formula	space group	case	method	remark	formation enthalpy [eV]
cubic spinel zinc thioindate	-	neutral S monovacancy, 28-atom cell, from the pure elements	PBE	-	2.16
Ba2OI2	Ibam	neutral O vacancy, 30-atom cell, from the pure elements	r²SCAN+D4	doubtful: it includes the strain energy of another functional's geometry	6.20
CdZn4SSe4	Cm	neutral Zn monovacancy (site 2 of 4), 30-atom cell, from the pure elements	revPBE	doubtful: it includes the strain energy of another functional's geometry	2.58
Ga5AlAs6	P3m1	neutral As-on-Ga antisite (site 3 of 5), 36-atom cell, from the pure elements	PBEsol	doubtful	1.91
RuO2	P42/mnm	neutral Ru vacancy, 24-atom cell, O-rich	PBEsol	-	-0.56
ScPb2NbO6	Amm2	neutral native Nb interstitial, 30-atom cell, from the pure elements	r2SCAN	doubtful: it includes the strain energy of another functional's geometry	4.28
YRh3C	Pm-3m	neutral Y vacancy, 40-atom cell, from the pure elements	MACE-MPA-0 (machine-learned potential)	-	4.67
IrWO5	Amm2	neutral antisite Ir on the W sublattice, 28-atom cell, from the pure elements	PET-MAD-S 1.6 (machine-learned potential)	-	5.72
CdCaO2	P-4m2	neutral interstitial Li, 32-atom cell, from the pure elements	revTPSS	doubtful: it includes the strain energy of another functional's geometry	-1.33
ordered Sn0.2Si0.8C	R3m	neutral antisite C on the Si sublattice (site 3 of 4), 40-atom cell, from the pure elements	LDA	doubtful: it includes the strain energy of another functional's geometry	4.47
CuAl3	P4/mmm	neutral Al monovacancy (next to 8 Al and 4 Cu), 32-atom cell, Cu-rich	PBE	-	0.91
GeBi3SbTe7	P3m1	neutral native Sb interstitial, 36-atom cell, from the pure elements	r2SCAN	doubtful: it includes the strain energy of another functional's geometry	2.33
MgCdHgTe3	Imm2	neutral Te monovacancy (next to 2 Cd and 2 Mg), 30-atom cell, from the pure elements	PBEsol	-	2.66
lithium indium ditelluride	P4/mmm	neutral Te monovacancy (next to 2 In and 4 Li), 32-atom cell, from the pure elements	PBEsol	-	-0.01
cubic dicadmium stannate	-	neutral Sn monovacancy, 28-atom cell, from the pure elements	LDA	-	10.27
Ta2CoNiSi2	R3m	neutral Co monovacancy, 24-atom cell, from the pure elements	PET-OMat-S (machine-learned potential)	-	1.67